First-principles data

| Crystal | Symmetry | System | Theory | Result |
|---|---|---|---|---|
| baddeleyite-type hafnium(IV) oxide | - | complex formed by a H interstitial defect and a Hf vacancy, q = -3 | r2SCAN | Bader charge of O (one atom 1.5 Å from the defect's centre) -1.34 e; Bader charge of O (one atom 1.9 Å from the defect's centre) -1.24 e; Bader charge of O (one atom 2.3 Å from the defect's centre) -1.23 e; Bader charge of O (one atom 2.6 Å from the defect's centre) -1.30 e; Bader charge of O (one atom 2.7 Å from the defect's centre) -1.28 e; Bader charge of O (one atom 2.8 Å from the defect's centre) -1.30 e |
| α-quartz SiO2 | P3221 | P on Si's site next to interstitial O, charge +1 | r2SCAN | Bader charge of O (one atom 0.8 Å from the defect's centre) -0.82 e; Bader charge of O (one atom 1.8 Å from the defect's centre, the lower in value of 2 sorts there) -1.56 e; Bader charge of O (one atom 1.8 Å from the defect's centre, the higher in value of 2 sorts there) -0.77 e; Bader charge of O (one atom 1.9 Å from the defect's centre) -1.57 e; Bader charge of O (one atom 2.0 Å from the defect's centre) -1.56 e; Bader charge of Si (one atom 3.0 Å from the defect's centre) 3.21 e |
| α-aluminum(III) oxide | R-3c | Pt-on-Al substitution, q = -3 | r2SCAN | Bader charge of O (one atom 2.8 Å from the defect's centre) -1.69 e; Bader charge of O (mean over 2 atoms 2.9 Å from the defect's centre) -1.67 e; Bader charge of O (mean over 2 atoms 3.0 Å from the defect's centre) -1.67 e; Bader charge of Al (one atom 3.0 Å from the defect's centre) 2.50 e; Bader charge of Al (one atom 3.4 Å from the defect's centre) 2.52 e; Bader charge of O (one atom 4.2 Å from the defect's centre) -1.65 e |